Computed values

LaGaN2 (P3121), uniaxial [0001] strain of -3.6%
functional: r2SCAN
strain energy: 11.47 meV/atom
σ_uniaxial (tensile > 0): -6.692 GPa

rock salt tantalum(IV) carbide, -3.6% biaxial (111) strain at constant perpendicular cell length
functional: PET-OMat-S (machine-learned potential)
strain energy: 73.66 meV/atom
average in-plane normal stress (+ tensile, − compressive): -30.96 GPa